Simulation summary

According to r2SCAN, Bi4KCs (space group P6_3mc) has an E_form of -0.33 eV/atom.
According to r2SCAN, MnAgO3 (space group R-3) has an E_form of -1.22 eV/atom.